the gas-phase dissociation SnH3(OSiMe3)⁻ → SnH2(OSiMe3)⁻ + H was studied in ωB97M-V//ωB97X-D3(BJ) (remark: not checked against measurements), where its energy of dissociation at 0 K equals 0.94 eV.